We ran DFT-HSE06 on Cs4S2H2Se [I4/mmm] and found that its theoretical energy gap is 2.89 eV. When BeN6O14 [Fdd2] is calculated with DFT-HSE06, the theoretical energy gap is 3.17 eV. We ran DFT-HSE06 on Ba6Se3SBr2 [C2/m] and found that its theoretical energy gap is 0.00 eV. We ran DFT-HSE06 on KCsC4N6 [C2/c] and found that its theoretical energy gap is 5.62 eV.